Computed values

We ran BEEF-vdW on the (110) face of tetragonal CoPtNi3Al3 (space group P4mm) (10.0 Å film) (remark: doubtful: it includes the strain energy of another functional's geometry) and found that its E_surf is 1.82 J/m^2.

We ran DFT-LDA on monoclinic TiV2MoSi2 (space group Pm) and found that its average DOS within approximately ±0.4 eV of the Fermi level is 0.748 states/eV per atom.

When Ce substituting for La in CaLa2CoBi (space group P2/m) (1 in 12) is calculated with HSE12s, the average DOS within approximately ±0.4 eV of the Fermi level is 0.501 states/eV per atom.

We ran PET-MAD-S 1.6 (machine-learned potential) on the (10-11) face of rhombohedral Au4In2Sb (space group R-3m) (6.2 Å film) and found that its E_surf is 0.55 J/m^2.

When the (100) face of tetragonal ThAsS (space group P4/nmm) (7.9 Å film) is calculated with HSE06 hybrid DFT, the theoretical min. direct gap is 1.143 eV.

We ran r2SCAN meta-GGA on Re incorporated on the In sublattice in cubic In2Ge2O7 (indium germanate) (space group Fd-3m) (1 in 8) and found that its energy of substitution is 3.58 eV.

When the (001) face of monoclinic TiIrZn2 (space group P2_1/m) (10.0 Å film) is calculated with DFT-LDA, the work function Φ is 4.74 eV.

When the (11-20) face of rhombohedral CoPt3Ni3 (space group R3m) (4.0 Å film) is calculated with DFT (PBEsol), the work function Φ is 4.99 eV.

When Ni substituting for Pt in LaPtCu4 (space group P-6m2) (1 in 6) is calculated with r2SCAN+rVV10, the average DOS within approximately ±0.4 eV of the Fermi level is 0.456 states/eV per atom.

We ran OFR2 on Zn incorporated on the Sn sublattice in A15 niobium-tin (space group Pm-3n) (1 in 8) (remark: doubtful: it includes the strain energy of another functional's geometry) and found that its energy of substitution is 1.11 eV.

When Al incorporated on the Sn sublattice in trigonal TiSnTaSe6 (space group P3m1) (1 in 4) is calculated with rVV10, the energy of substitution is -1.20 eV.

When Sb incorporated on the S sublattice (site 3 of 8) in trigonal Mg2HgZn5S8 (space group P3m1) (1 in 24) is calculated with B1WC (remark: doubtful), the cell spin magnetic moment is 0.000 μB and the maximum site-projected spin moment is 0.000 μB.

We ran r2SCAN meta-GGA on the (11-20) surface of Hf2TiNbN4 (space group R3m) (6.2 Å film) and found that its E_surf is 2.65 J/m^2.

When a neutral P vacancy (site 2 of 3) in Ga6P3As2Sb (space group Pm) (24-atom cell) is calculated with r2SCAN meta-GGA, the theoretical energy of the lowest unoccupied state relative to the highest occupied state is 0.000 eV.

When orthorhombic Hf2WIrO8 (space group Cmm2) is calculated with r2SCAN meta-GGA, the average DOS within approximately ±0.4 eV of the Fermi level is 0.176 states/eV per atom.

We ran HSE06 hybrid DFT on Ti incorporated on the vanadium sublattice in tetragonal VW2 (space group I4/mmm) (1 in 9) and found that its average DOS within approximately ±0.4 eV of the Fermi level is 0.496 states/eV per atom.